Simulation summary

PbC2O4 [C2/c, no. 15] | hybrid DFT (HSE06) | calculated E_g (direct) 4.261 eV
C6H10INO2 [P-1, no. 2], at 8 gigapascals | DD-r2SCANH | calculated E_g (direct) 6.206 eV
Tl2MgBr2Cl2 [I4/mmm, no. 139] | DFT-PBEsol | calculated E_g (direct) 3.405 eV
C4H8N10O8 [P-1, no. 2], at 2 gigapascals | SOGGA | calculated E_g (direct) 2.698 eV